Simulation summary

We ran r2SCAN+rVV10 on antipolar orthorhombic (Pbca) Hf0.5Zr0.5O2 with Ce on 12.5% of the cation sites (clamped to the polar phase's (001) plane at -2% biaxial strain, in its own lowest orientation, one quasi-random Hf14Zr14Ce4O64 cell) (remark: not checked against measurements) and found that its pseudocubic lattice parameter, shortest axis is 4.991 Å, its middle pseudocubic lattice parameter is 5.183 Å and its longest pseudocubic lattice parameter is 5.289 Å.

We ran r2SCAN+rVV10 on Hf$_{0.5}$Zr$_{0.5}$O$_2$ + 12.5 at.% Al + 6.25 at.% W (cation basis), orthorhombic Pbca, antipolar (0 GPa, Hf$_{13}$Zr$_{13}$Al$_4$W$_2$O$_{64}$ quasirandom supercell, single configuration) (remark: not checked against measurements) and found that its pseudocubic lattice parameter, shortest axis is 4.962 Å, its middle pseudocubic lattice parameter is 5.021 Å and its longest pseudocubic lattice parameter is 5.187 Å.

When sodium-doped HfO$_2$, monoclinic P21/c polymorph, 6.25% cation-site substitution, 4.69% of O sites vacant as compensation (0 GPa, Hf$_{30}$Na$_2$O$_{61}$ quasirandom supercell, single configuration) is calculated with LDA (remark: not checked against measurements), the pseudocubic lattice parameter, shortest axis is 5.064 Å, the middle pseudocubic lattice parameter is 5.132 Å and the longest pseudocubic lattice parameter is 5.240 Å.

We ran r2SCAN+rVV10 on HfO$_2$ + 12.5 at.% Cr (cation basis), orthorhombic Pbca, antipolar, with 3.12% of O sites empty to balance the dopant charge (0 GPa, Hf$_{28}$Cr$_4$O$_{62}$ quasirandom supercell, single configuration) (remark: not checked against measurements) and found that its pseudocubic lattice parameter, shortest axis is 4.988 Å, its middle pseudocubic lattice parameter is 5.013 Å and its longest pseudocubic lattice parameter is 5.174 Å.

When polar orthorhombic HfO$_2$ (space group 29) with cation-site La at 6.25% and compensating O vacancies on 1.56% of the O sublattice (on a (001) polar-phase template at +1% epitaxial strain, in its own energetically favored orientation, one Hf$_{30}$La$_2$O$_{63}$ quasirandom configuration) is calculated with r2SCAN+rVV10 (remark: not checked against measurements), the pseudocubic lattice parameter, shortest axis is 5.024 Å, the middle pseudocubic lattice parameter is 5.094 Å and the longest pseudocubic lattice parameter is 5.316 Å.

When antipolar orthorhombic (Pbca) ZrO2 with N on 3.12% of the anion sites and F on 3.12% of the anion sites (fully relaxed Zr$_{32}$O$_{60}$N$_2$F$_2$ supercell) is calculated with GGA-PBEsol (remark: not checked against measurements), the pseudocubic lattice parameter, shortest axis is 5.034 Å, the middle pseudocubic lattice parameter is 5.089 Å and the longest pseudocubic lattice parameter is 5.247 Å.

We ran r2SCAN+rVV10 on charge-compensated Al-doped tetragonal ZrO$_2$ (P42/nmc) with Al on 12.5% of cation sites and vacancies on 3.12% of O sites (on a (001) polar-phase template at +2% epitaxial strain, in its own energetically favored orientation, one Zr$_{28}$Al$_4$O$_{62}$ quasirandom configuration) (remark: not checked against measurements; the tetragonal cell is distorted, and is tetragonal only on average) and found that its pseudocubic lattice parameter, shortest axis is 5.007 Å, its middle pseudocubic lattice parameter is 5.127 Å and its longest pseudocubic lattice parameter is 5.348 Å.

When antipolar orthorhombic (Pbca) HfO2 with N on 1.56% of the anion sites and F on 1.56% of the anion sites (fully relaxed Hf$_{32}$O$_{62}$NF supercell) is calculated with r2SCAN+rVV10 (remark: not checked against measurements), the pseudocubic lattice parameter, shortest axis is 4.997 Å, the middle pseudocubic lattice parameter is 5.056 Å and the longest pseudocubic lattice parameter is 5.219 Å.

When non-polar orthorhombic (Pbcn) HfO2 with Al on 6.25% of the cation sites and H on 3.12% of the anion sites (stress-free, one quasi-random Hf30Al2O62H2 cell) is calculated with LDA (remark: not checked against measurements), the pseudocubic lattice parameter, shortest axis is 4.877 Å, the middle pseudocubic lattice parameter is 5.111 Å and the longest pseudocubic lattice parameter is 5.602 Å.

When polar orthorhombic ZrO$_2$ (space group 29) with cation-site Mg at 6.25% and compensating O vacancies on 3.12% of the O sublattice (on a (111) polar-phase template at +2% epitaxial strain, in its own energetically favored orientation, one Zr$_{30}$Mg$_2$O$_{62}$ quasirandom configuration) is calculated with r2SCAN+rVV10 (remark: not checked against measurements; the best-oriented polar phase is strongly distorted), the pseudocubic lattice parameter, shortest axis is 5.094 Å, the middle pseudocubic lattice parameter is 5.125 Å and the longest pseudocubic lattice parameter is 5.260 Å.

When Sr/Ta co-doped orthorhombic Pbcn HfO$_2$ with 6.25% Sr and 12.5% Ta on the cation sites (0 GPa, Hf$_{26}$Ta$_4$Sr$_2$O$_{64}$ quasirandom supercell, single configuration) is calculated with GGA-PBEsol (remark: not checked against measurements), the pseudocubic lattice parameter, shortest axis is 4.941 Å, the middle pseudocubic lattice parameter is 5.194 Å and the longest pseudocubic lattice parameter is 5.650 Å.

When t-phase HfO$_2$ (space group P42/nmc) with 6.25 cation% Ba and 6.25 cation% W (0 GPa, Hf$_{28}$Ba$_2$W$_2$O$_{64}$ quasirandom supercell, single configuration) is calculated with r2SCAN+rVV10 (remark: not checked against measurements; the tetragonal cell is distorted, and is tetragonal only on average), the pseudocubic lattice parameter, shortest axis is 5.116 Å, the middle pseudocubic lattice parameter is 5.140 Å and the longest pseudocubic lattice parameter is 5.198 Å.

When Hf$_{0.25}$Zr$_{0.75}$O$_2$ + 6.25 at.% Al (cation basis), orthorhombic Pbca, antipolar, with 1.56% of O sites empty to balance the dopant charge (0 GPa, Zr$_{23}$Hf$_7$Al$_2$O$_{63}$ quasirandom supercell, single configuration) is calculated with r²SCAN (remark: not checked against measurements), the pseudocubic lattice parameter, shortest axis is 5.023 Å, the middle pseudocubic lattice parameter is 5.083 Å and the longest pseudocubic lattice parameter is 5.229 Å.

We ran LDA on charge-compensated La-doped tetragonal Hf$_{0.75}$Zr$_{0.25}$O$_2$ (P42/nmc) with La on 6.25% of cation sites and vacancies on 1.56% of O sites (0 GPa, Hf$_{23}$Zr$_7$La$_2$O$_{63}$ quasirandom supercell, single configuration) (remark: not checked against measurements; the tetragonal cell is distorted, and is tetragonal only on average) and found that its pseudocubic lattice parameter, shortest axis is 5.064 Å, its middle pseudocubic lattice parameter is 5.065 Å and its longest pseudocubic lattice parameter is 5.124 Å.

When HfO$_2$ (Pbcn, SG 60) with scandium at 6.25% of cation sites, charge neutrality being kept by oxygen vacancies at 1.56% of oxygen sites (on a (001) polar-phase template at 0% epitaxial strain, in its own energetically favored orientation, one Hf$_{30}$Sc$_2$O$_{63}$ quasirandom configuration) is calculated with GGA-PBEsol (remark: not checked against measurements), the pseudocubic lattice parameter, shortest axis is 5.017 Å, the middle pseudocubic lattice parameter is 5.221 Å and the longest pseudocubic lattice parameter is 5.584 Å.

We ran r²SCAN on o-ZrO$_2$ (Pca2₁, polar) with 1.56% of O sites vacant and uncompensated (lattice-matched to the (001) plane of the polar phase at -2% biaxial strain, in its own lowest-energy orientation, Zr$_{32}$O$_{63}$ supercell) (remark: not checked against measurements) and found that its pseudocubic lattice parameter, shortest axis is 4.971 Å, its middle pseudocubic lattice parameter is 5.178 Å and its longest pseudocubic lattice parameter is 5.300 Å.